Calculated properties

DFT-r2SCAN predicts that the manganese iron germanide Mn₂FeGe (space group F-43m, no. 216) has a maximum local moment m_max of 3.26 μB, a magnetization of 0.00 T, an absolute spin polarisation at the Fermi level of 0.00 % and an E(lowest non-FM order) − E(FM) of -149 meV per magnetic atom.

DFT-r2SCAN gives full-Heusler Co₂MnAl a maximum local moment m_max of 2.85 μB, a magnetization of 1.06 T, an absolute spin polarisation at the Fermi level of 39 % and an E(lowest non-FM order) − E(FM) of 40 meV per magnetic atom. When it is measured, the saturation magnetisation is 0.988 T (bulk).

r²SCAN+rVV10 predicts that the thallium manganese chloride Tl₂MnCl₄ (space group P2₁/m, no. 11) has a maximum local moment m_max of 4.19 μB, a magnetization of 0.00 T and an E(lowest non-FM order) − E(FM) of -2 meV per magnetic atom.

r²SCAN+rVV10 predicts that TiIn intermetallic (space group P4/mmm, no. 123) has a maximum local moment m_max of 0.73 μB, a magnetization of 0.00 T, an absolute spin polarisation at the Fermi level of 0.00 % and an E(lowest non-FM order) − E(FM) of -10 meV per magnetic atom.

r²SCANh gives the tungsten molybdenum oxide WMoO₄ (space group P-1, no. 2) a maximum local moment m_max of 1.07 μB and a magnetization of 0.00 T.

DFT-HSE06 gives Bi₄CrSi₅O₁₈ (space group Pm, no. 6) (remark: the magnetic order is undecided) a maximum local moment m_max of 1.51 μB, a magnetization of 0.06 T and an E(lowest non-FM order) − E(FM) of 0.0 meV per magnetic atom.

DFT-r2SCAN predicts that the lutetium aluminum ruthenium oxide Lu₁₇Al₆RuO₃₆ (space group P1, no. 1) (remark: the magnetic order is undecided) has a maximum local moment m_max of 1.77 μB, a magnetization of 0.05 T and an E(lowest non-FM order) − E(FM) of 0.0 meV per magnetic atom.

r²SCAN+U predicts that Sr₁₂ZnCo₅Si₁₂O₄₂ (space group P1, no. 1) (remark: the magnetic order is undecided) has a maximum local moment m_max of 2.51 μB, a magnetization of 0.03 T and an E(lowest non-FM order) − E(FM) of -3 meV per magnetic atom.